When Ir(CH₂CHCHCH₂)* → Ir(CH₂CHCCH₂)* + H* on Ir(111) is calculated with rev-vdW-DF2, the C-H distance in the transition state (breaking bond) is 1.45 Å, the magnitude of the transition state's imaginary frequency (rigid slab) is 570 cm-1, the net Bader charge on the adsorbate in the transition state is -0.12 e and the zero-point correction to the forward barrier is -0.17 eV.
We ran PBEsol + Boltzmann transport on hcp Ru(10-13) with a flat, clean surface (cut with its top layer 0.20 Å above the next, primitive surface cell) (remark: the same calculation in r2SCAN missed its lab check) and found that its diffuseness 1 - p of electron scattering (share of drift momentum lost, 0 if specular) is 0.609, its added resistivity times thickness per surface of a thick film (averaged over current directions) is 5.86 μΩ cm nm, its added resistivity times thickness per surface of a thick film (current along [1-210]) is 3.17 μΩ cm nm, its added resistivity times thickness per surface of a thick film (current along [30-3-2]) is 8.55 μΩ cm nm, its diffuseness 1 - p of electron scattering (share of drift momentum lost, 0 if specular) (before relaxation) is 0.629 and its added resistivity times thickness per surface of a thick film (if it were fully diffuse) is 9.62 μΩ cm nm.
We ran PBE0-D3(BJ) on the gas-phase reaction YI → Y + I (remark: not checked against measurements) and found that its bond dissociation enthalpy at 298 K is 352.0 kJ/mol and its reaction entropy at 298 K and 1 bar is 96 J/(mol K).
We ran r2SCAN+rVV10 on the band of the bend of OH bonded to Si (the lower in wavenumber of 2 such; one mode per cell) at the reacting site before the step O-Hf(C5H5)(NMe2)2* → O-HfH(C5H5)(NMe2)* + MeN=CH2 (earlier: HfCp(NMe2)3 binds at O-H and loses NMe2 as HNMe2) on α-cristobalite SiO2(101) with 4.9 single silanols per nm² (1.6 nm² cell) (remark: not checked against measurements) and found that its infrared intensity (per cell, field normal to the surface) is 1.5 km/mol.